SnAs2O4 (P2_1/c) by DFT-r2SCAN → elastic constant (C44) 14.8 GPa, elastic constant (C55) 10.5 GPa, elastic constant (C66) 18.9 GPa, elastic constant (C15) -2.1 GPa, elastic constant (C25) 4.8 GPa, elastic constant (C35) -2.5 GPa
La8InBi5 intermetallic (I-4) by r2SCAN+rVV10 → volume 34 Å³ per atom
francium rubidium vanadium sulfide FrRbVS3 (C2/m) by r2SCAN+rVV10 → distance to the next valence band 1.23 eV
gamma-PdCl2 by r2SCAN+rVV10 → electron mass within layers 0.66 m_e, electron density of states mass 1.2 m_e, effective density of conduction states at 300 K 3.1e+19 per cm³, distance to the next conduction band 0.13 eV, hole mass 1.6 m_e, hole mass within layers 1.4 m_e
Li2SbBr6 (Pnnm) by r2SCAN+rVV10 → field gradient Vzz (Li) -0.03 ×10²¹ V/m², field gradient Vzz (Sb) -1.91 ×10²¹ V/m², field gradient's asymmetry (Sb) 0.17, quadrupole coupling size (Sb) 25.0 MHz, highest NQR line (Sb) 7.46 MHz
La3Mg2Al7 intermetallic (R-3m) by DFT-r2SCAN (remark: metallic, and in good metals electrons carry most of the heat) → bulk over shear modulus 1.29, longitudinal sound speed 5.74 km/s, transverse sound speed 3.54 km/s, mean sound speed 3.91 km/s, Debye temperature 415 K, minimum lattice thermal conductivity 0.91 W/(m K)
Sc5Sb2As (Pnma) by DFT-r2SCAN → electrons per atom (filled shells, Sc 3d) 1.9, band centre from the Fermi level (filled shells, Sc 3d) -1.76 eV, electrons per atom (filled shells, Sb 5s) 1.5, band centre from the Fermi level (filled shells, Sb 5s) -10.13 eV, electrons per atom (filled shells, Sb 5p) 4.0, band centre from the Fermi level (filled shells, Sb 5p) -3.35 eV
Zn2AsI (I-42d) by r2SCAN + SOC → valence split off energy 0.51 eV, valence spin splitting 0.00 meV, conduction spin splitting 0.00 meV
cerium samarium nitride CeSmN2 (R-3m) by DFT-r2SCAN → mean Bader basin volume (Ce) 17.7 Å³, mean Bader basin volume (Sm) 16.6 Å³, mean Bader basin volume (N) 15.2 Å³
Mg2Pd4InSn intermetallic (R-3m) by DFT-r2SCAN → formation energy -0.7 eV per atom
ZrTiO4 (P1) by DFT-r2SCAN → mean electron effective mass 7.00 electron masses
CsZn4P3 (P4/mmm) by DFT-r2SCAN → field gradient Vzz (Cs) -4.81 ×10²¹ V/m², field gradient's asymmetry (Cs) 0.00, quadrupole coupling size (Cs) 0.399 MHz, highest NQR line (Cs) 0.085 MHz, field gradient Vzz (Zn) -5.70 ×10²¹ V/m², field gradient's asymmetry (Zn) 0.51